Simulation summary

A surface Zn atom (bonded to 3 O, and to N of the adsorbate; 1.1 Å below the adsorbate-free surface's top heavy atom) beside reacted ZrCp(NMe2)3 (split into C9H17N2Zr (on O and Zn) and C2H6N (on Ga)) on bare non-crystalline InGaZnO₄ (at a coverage of 0.86/nm²) was studied in r2SCAN on r2SCAN+rVV10 geometries (remark: one small patch, and a learned potential made the glass; other products may be lower), where its ground-state Bader charge of Zn equals 1.24 e and its Q_Bader of Zn (final state, incl. core-hole charge) equals 1.81 e. an interstitial Zn impurity in carbon-doped silicon oxide (SiCOH) with 2 CH3 per 3 Si (q = +2, ensemble mean over amorphous models, lowest-energy site in each) was studied in r2SCAN (remark: the glass is a bond-switching model), where its QTAIM charge of Zn equals 1.40 e and its net spin magnetization equals 0 Bohr magnetons. Within r2SCAN on r2SCAN+rVV10 geometries, a surface Zn atom (bonded to 4 O; 1.2 Å below the adsorbate-free surface's top heavy atom; one of 3 alike) beside reacted SiCl4 (split into Cl3Si (on O) and Cl (on Zn)) on hydroxylated wurtzite ZnO(0001), with 5.6 bridging OH per nm² (coverage 0.92 per nm²) (remark: the slab has an unscreened polarization field; other products may be lower) is found to have a ground-state Bader charge of Zn of 1.30 e, a Q_Bader of Zn (final state, incl. core-hole charge) of 1.87 e and an initial-state ΔBE(Zn 2p3/2) range across like atoms (max − min) of 0.29 eV. The Zn-H pair (Zn_Al–Hᵢ) in α-Al₂O₃ (charge 0, atom: Zn with 6 O at 1.85 to 2.40 Å, part of the defect) was studied in r2SCAN, where its ground-state Bader charge of Zn equals 1.33 e.